Formula & Symmetry & Case & Method & Remark & Result \\
\hline
Zr4CO & P2/m, no. 10 & (001) surface, O termination above Zr & DFT-r2SCAN & - & electron work function 3.5 eV \\
Sr2MgTeO6 & C2/m, no. 12 & fluorine substitutional on oxygen (F_O), site 8j at 0.02 0.26 0.28 & DFT-HSE06 & further charges may be stable & (+/-) level relative to the valence band maximum 3.52 eV; (+/-) level's depth below the conduction band minimum 1.07 eV \\
GaAl2N3 & Cc, no. 9 & nitrogen vacancy (V_N), site 4a at 0.37 0.41 0.12 & r2SCAN with HSE06 band edges & - & (3+/2+) level relative to the valence band maximum 0.53 eV; (3+/2+) level's depth below the conduction band minimum 4.03 eV; (2+/+) level relative to the valence band maximum 0.78 eV; (2+/+) level's depth below the conduction band minimum 3.78 eV; (+/0) level relative to the valence band maximum 3.60 eV; (+/0) level's depth below the conduction band minimum 0.97 eV \\
alpha-LaS2 & P2_1/c, no. 14 & (001) surface, LaS termination above S & DFT-r2SCAN & - & surface energy per unit area 0.9 J m-2 \\